DFT results

triclinic Cd-Ga-Sn compound Cd2Ga2Sn3 (P-1, #2) was studied in hybrid DFT (HSE06) (remark: doubtful: it includes the strain energy of another functional's geometry), where its energy relative to the P-1 order with 50% unlike pairs equals -0.003 meV/atom.